formula	space group	system	theory	remark	result
wz-AlN with a cation-site B concentration of 16.7%	-	(0001)-oriented film at +1% biaxial strain, single Al₄₀B₈N₄₈ special quasirandom structure	r2SCAN+rVV10	-	volume per cation site 19.37 Å³; c/a ratio 1.579; mean internal parameter u 0.3835; mean in-plane stress (positive if tensile) 4.9 GPa
180° domain wall on (100) in polar orthorhombic (Pca21) ZrO₂	-	tetragonal pattern preserved, polar layers shifted by one half of the cell, strained -1% biaxially across the polar axis	LDA on r2SCAN+rVV10 geometries	not checked against measurements	wall energy 362.3 mJ/m²; barrier for the whole wall to move one step (with oxygen staying in its cation tetrahedron) 13.4 mJ/m²
CsCl-type nickel monoaluminide	-	cobalt incorporated on the aluminum sublattice (Co_Al)	DFT (PBEsol)	not checked against measurements	isotropic principal value of the elastic dipole (positive if it expands the crystal) -3.2 eV
bare Ir(111) surface	-	N atom (in C3H9AlN; bonded to 3 C and Al) of reacted AlH3(NMe3) (split into C3H9AlN (on Ir) and 3 × H (on Ir)), adsorbate coverage of 0.98 per nm²	RPBE ΔSCF on r2SCAN+rVV10 geometries	its lab check passed, but had no case like this; other products may be lower; the hole is probably overscreened in this small cell	core-level N 1s binding energy (from the Fermi level, calibrated to one measured line) 402.36 eV
amorphous Ga-Zn-O with Ga:Zn = 5:1	-	O vacancy holding one H (charge 0; as H on metal; the missing O was bonded to 2 Ga and 1 Zn; nearest metals Ga at 1.6 Å, Ga at 1.8 Å, Zn at 2.2 Å, Ga at 2.9 Å and Ga at 3.1 Å)	r2SCAN meta-GGA	not checked against measurements; a learned potential made the glass; it may ionize in a larger cell; this form is never the stable one in HSE06	standard deviation of the whole ESR pattern from In, Ga and H hyperfine splittings 121.3 mT; standard deviation of the whole ESR pattern from In, Ga and H hyperfine splittings (without the nucleus that adds most) 11.1 mT; participation ratio of the spin (as a share of a cell of about 170 atoms) 0.030
baddeleyite-type hafnia	-	iridium incorporated on the hafnium sublattice (Ir_Hf), spin-polarized, total moment 0 μB at charge state -1 and 1 μB at charge state -2	HSE06 hybrid DFT	a lower electronic state was found; one charge is never the lowest (negative U); from an extrapolated curve; such values missed their lab check	relaxation energy (charge -2, from the geometry of charge -1) 1.90 eV
scission of CH₃CHC* into CH₂CHC* and H* on the (011) face of PtSi terminated by Si (axes b < a < c)	-	-	harmonic transition-state theory on optB88-vdW//rev-vdW-DF2	the same calculation in rev-vdW-DF2 missed its lab check on barriers	log10 of the backward rate constant in s⁻¹ (300 °C, per site at unit coverages) 2.6
alpha-Al2O3	R-3c	Os on Al's site, net spin 3 μB at charge +2 and 2 μB at charge +1	HSE06 hybrid DFT	such barriers missed their lab check, and real ones can be far lower	classical capture barrier from the configuration-coordinate curves (hole capture at charge +1) 0.37 eV; Marcus capture barrier (hole capture at charge +1) 0.35 eV
amorphous In-Ga-O with In:Ga = 1:1	-	In atom (neighbours O at 2.10, 2.21, 2.22 and 2.28 Å; H at 1.77 Å; nearest metal Ga at 3.29 Å; 1.77 Å from the defect) at interstitial H (charge -1; as H on metal; nearest metals In at 1.8 Å, Ga at 2.7 Å, In at 2.8 Å, Ga at 2.9 Å and Ga at 3.1 Å)	LAK on r2SCAN geometries	such values missed their lab check, which had only other elements; a learned potential made the glass; usually not the lowest form at this charge; the sign means little, as η is near 1	quadrupole coupling C_Q of ¹¹⁵In 284 MHz; field-gradient asymmetry η 0.98
reaction MoO(Cp)* → Mo(Cp)* + O* on Mo(111)	-	-	r2SCAN+rVV10//rev-vdW-DF2	this method puts whole depositions too far uphill	reaction energy (each species adsorbed separately) -0.31 eV
amorphous In-Ga-Zn oxide (In:Ga:Zn = 2:3:1)	-	O atom (bonded to 1 In, 1 Ga and 2 Zn; 2.89 Å from the defect) at interstitial H (charge -1; as H on metal; nearest metals Zn at 1.6 Å, Ga at 1.9 Å, Zn at 2.3 Å, Ga at 2.8 Å and Ga at 3.0 Å)	r2SCAN meta-GGA	not checked against measurements; a learned potential made the glass; usually not the lowest form at this charge; without the cell's charged background, about 0.2 eV higher per unit of positive charge; with the core hole its sign may differ	initial-state O 1s binding-energy shift (relative to its element's mean in the defect-free film) 0.23 eV; initial-state O 1s binding-energy shift (relative to the same atom without the defect) 0.03 eV
a-TiO₂ (4.1 OH/nm²)	-	reaction C2H5O* + H2O → EtOH + OH* at a full inhibitor layer of ethanol (bound by EtOH + OH* → C2H5O* + H2O; 4.1 per nm²), A = 1.46 nm², P = 10 Pa	transition-state theory on r2SCAN+rVV10	this method missed its lab check on layers' densities and losses; one patch of a glass that a learned potential made	Arrhenius activation energy of the reaction from the adsorbed state (250 °C) 0.71 eV; log10 of the prefactor of the reaction from the adsorbed state in s⁻¹ (250 °C) 12.8; log10 of the rate constant of the reaction from the adsorbed state in s⁻¹ (250 °C) 5.9; log10 of the reverse rate constant in s⁻¹ (250 °C) 10.7; Arrhenius activation energy of desorption of the gaseous product (250 °C) 0.62 eV; log10 of the prefactor of desorption of the gaseous product in s⁻¹ (250 °C) 17.6
AlH₂(CH₃)/CoAl(110) with mixed Al/Co termination	-	-	optB88-vdW//rev-vdW-DF2	the same calculation in rev-vdW-DF2 missed its lab check	adsorption energy (negative if bound) -3.50 eV; formation energy (against Al(s), CH4(g) and H2(g)) -2.10 eV
bixbyite indium(III) oxide	Ia3̄	rhodium incorporated on the indium sublattice (Rh_In), 1 × 10²⁰ cm⁻³ neutral defects on S₆ indium sites	r2SCAN + T-matrix and Boltzmann transport	this method missed its lab check	lattice thermal conductivity at 200 K 22.1 W/(m K); lattice thermal conductivity at 400 K 9.42 W/(m K); lattice thermal conductivity at 600 K 6.24 W/(m K)
gas-phase ion-pair formation e⁻ + EtCpH → C6H7⁺ (SMILES [CH2]C1=CC=CC1) + CH3⁻ + e⁻	-	parent molecule: 1-ethylcyclopentadiene	PBE0-D3(BJ)//ωB97X-D3(BJ)	not checked against measurements	thermochemical threshold energy at 0 K 9.87 eV
Rh₂MoO₆	P4₂/mnm	geometry optimized at the r²SCAN level	PBEsol + Boltzmann transport with a constant relaxation time	the same calculation in r2SCAN missed its lab check on Hall coefficients for a constant mean free path; it has a gap, or nearly one, in some functional, so may be no metal; the mean Hall coefficient's sign depends on the scattering that is assumed	ordinary weak-field Hall coefficient at 295 K (negative if electron-like) (field along a) -0.830 ×10⁻¹⁰ m³/C; ordinary weak-field Hall coefficient at 295 K (negative if electron-like) (field along c) 0.864 ×10⁻¹⁰ m³/C; ordinary weak-field Hall coefficient at 295 K (negative if electron-like) (averaged over directions) -0.265 ×10⁻¹⁰ m³/C
gaseous Rh(NMe2)3	-	name: tris(dimethylamido)rhodium	ωB97M-V//ωB97X-D3(BJ)	-	Rh 4d share of the extra electron's orbital in the relaxed anion 55 %; N 2p share of the extra electron's orbital in the relaxed anion 28 %; H 1s share of the extra electron's orbital in the relaxed anion 7 %; root-mean-square radius of the extra electron's orbital in the relaxed anion 1.8 Å
Ru₂Al₃	I4/mmm	ruthenium-on-aluminum antisite (Ru_Al), site symmetry 4mm, multiplicity 4	r2SCAN + dilute-defect thermodynamics	not checked against measurements; uses lower magnetic states in which it wasn't relaxed	effective (Arrhenius) formation energy at 300 °C (stoichiometric crystal) 2.06 eV; effective (Arrhenius) formation energy at 300 °C (0.2 at.% excess Al) 3.90 eV; effective (Arrhenius) formation energy at 300 °C (0.2 at.% excess Ru) 0.21 eV
Tl impurity at the Σ9 (221)[11̄0] symmetric tilt grain boundary in face-centered cubic Au	-	replacing the most tightly squeezed gold atom, one solute atom for every 0.77 nm²	r2SCAN meta-GGA	this method missed its lab check	segregation energy from a substitutional site in bulk Au (negative if bound) -0.05 eV
polar Pca2₁ phase of ZrO₂ with 6.25 cat.% Gd and 6.25 cat.% Nb	-	unstressed, one Zr₂₈Gd₂Nb₂O₆₄ SQS, uniform polarization inversion, polar → tetragonal → reversed polar	DFT (PBEsol)	the same calculation in r2SCAN+rVV10 missed its lab check; real films switch at far lower fields	intrinsic coercive field from the path's steepest slope (forward) 8.6 MV/cm; intrinsic coercive field from the path's steepest slope (backward) 9.0 MV/cm
α-cristobalite SiO₂(101) with a single-silanol density of 4.9 nm⁻²	-	band of the Hf-O stretch of OH bonded to Hf (the 3rd highest in wavenumber of 3 such; 2 modes per cell) at the reacting site before the step Hf-O-H* + ZrCl4 → Hf-O-ZrCl3* + HCl (earlier: HfCl4 binds at O-H and loses Cl as HCl, then H2O replaces the grafted group's Cl with OH, releasing HCl (three times)), 1.6 nm² supercell	rev-vdW-DF2	such values missed their lab check in r2SCAN+rVV10	harmonic wavenumber (intensity-weighted mean) 531 cm-1
the reaction Al(CH3CH(CH2)CH3)* + H* → Al* + CH3CH(CH3)CH3* on Al-terminated RuAl(100)	-	-	rev-vdW-DF2	-	Al-C distance in the transition state (breaking bond) 2.40 Å; C-H distance in the transition state (forming bond) 1.53 Å; magnitude of the transition state's imaginary frequency (rigid slab) 1339 cm-1; net Bader charge on the adsorbate in the transition state -0.65 e; zero-point correction to the forward barrier -0.01 eV
conversion of adsorbed Al(C₂H₅)₂ and adsorbed TiF₄ into adsorbed Al(C₂H₅)₂F and adsorbed TiF₃ on Al-terminated Al₃Ti(110)	-	-	rev-vdW-DF2	further bonds break past the saddle	Ti-F distance in the transition state (breaking bond) 3.21 Å; Al-F distance in the transition state (forming bond) 1.93 Å; magnitude of the transition state's imaginary frequency (rigid slab) 20 cm-1; net Bader charge on the adsorbate in the transition state -2.08 e; zero-point correction to the forward barrier -0.03 eV
a-InGaZnO₄ (6.9 OH/nm²)	-	C atom (bonded to 3 H and C; one of 2 alike) of intact adsorbed iPrOH, adsorbate coverage of 0.86 per nm²	r2SCAN ΔSCF on r2SCAN+rVV10 geometries	its lab check passed, but had no case like this; one small patch, and a learned potential made the glass; the surface is metastable, as it has a lower form	core-level C 1s binding energy (from the vacuum level of the adsorbate-free surface, calibrated to one measured line) 290.15 eV